Computed values

PET-OMat-S (machine-learned potential) predicts that Pd substituting for Ag in MgAg2Al [Fm-3m] (1 in 16) has a substitution energy of -1.39 eV.
DFT-PBE gives N substituting for C in Nb2AlC MAX phase [P63/mmc] (1 in 8) (remark: doubtful: it includes the strain energy of another functional's geometry) a substitution energy of -0.78 eV.
DFT (LDA) gives Sb substituting for Se in ZrSnS3Se [P3m1] (1 in 4) (remark: doubtful: it includes the strain energy of another functional's geometry) a substitution energy of 1.47 eV.
SevenNet-l3i5 (machine-learned potential) predicts that Cu substituting for Zn (site 2 of 5) in HgZn5SeTe5 [P3m1] (1 in 15) has a substitution energy of 0.96 eV.
PET-OMat-S (machine-learned potential) gives the point defect Sn$_{\mathrm{Sb}}$ in ordered In$_{0.5}$Ga$_{0.5}$As$_{0.5}$Sb$_{0.5}$ [R3m] (1 out of 7) a substitution energy of 0.60 eV.
PET-OMat-S (machine-learned potential) predicts that the point defect Sn$_{\mathrm{Al}}$ in wurtzite AlAs (1 out of 24) has a substitution energy of 1.22 eV.
SevenNet-l3i5+D3(BJ) (machine-learned potential) predicts that the point defect Sb$_{\mathrm{Sn}}$ in SnMoS$_{4}$ [P$\bar{6}$m2] (1 out of 4) has a substitution energy of 0.91 eV.
RPBE gives Ga substituting for Mn in MgMnSeTe [Pm] (1 in 8) (remark: doubtful: it includes the strain energy of another functional's geometry) a substitution energy of 0.24 eV.